- skippenite (Bi$_{2}$Se$_{2}$Te), uniaxial strain ε = +2.4% along [0001]: mBJ hole mass (harmonic mean over directions) 0.691 m_e, median energy of the optical transitions 2.712 eV
- cubic TiFe$_{4}$Ir (F$\bar{4}$3m, #216), uudd state: HISS magnetic moment 0.00 μB per atom
- KLaRu2O6 (C2/m): r2SCAN volume 17.2 Å³ per atom
- rhombohedral MgAgPt$_{3}$Si (R3m, #160): PET-OMAD-S (machine-learned potential) (remark: without LO-TO splitting) highest zone-center phonon 365 cm⁻¹